Calculated properties

Ti5NbAl6(001) surface (#71), 11.9 Å thick layer by rev-vdW-DF2 => work function 4.2 eV
TiMn2Pt (#123) by TM => density of states within about 0.4 eV of the Fermi level 1.022 states/eV per atom, spin polarisation near the Fermi level 9.93 %, largest spin moment on one atom 3.279 μB
HfTiN2 (R-3m), (11-20) surface, 7.7 Å film by optB88-vdW => work function 3.4 eV
SiGe(001) surface (#51), film thickness: 16.6 Å, termination: H by HSEsol+SOC => ionization energy 4.8 eV
TaRu3, (0001) slab, t ≈ 9 Å, outermost Ru atoms replaced with Al by r²SCAN => computed band gap 0.0 eV
CoRu5Ni6Cu3 (#157) by r²SCAN => computed band gap 0.0 eV
CdSn5Se6(010) surface (#12), 12.5 Å thick layer by r²SCAN => surface energy 0.2 J/m²
Rb2GeClI2Br (#71) by GGA-PBEsol => volume 37 Å³ per atom
Al3BN2P2 (#115), neutral vacancy on the B sublattice, supercell size: 64 atoms, reference: pure elements by HSE06 (remark: doubtful: it includes the strain energy of another functional's geometry) => formation energy 3.4 eV
α-LiIO3(10-10) surface, 14.0 Å thick layer by SCAN => ionization energy 6.8 eV
VAl5, (10-10) slab, film thickness ca. 13 Å, Miller–Bravais indices {11-20} in the underlying hexagonal lattice by r²SCAN (remark: doubtful) => work function 3.9 eV
Ir3Pt(110) surface (#123), 3.8 Å thick layer by HSE06 => density of states within about 0.2 eV of the Fermi level 1.180 states/eV per atom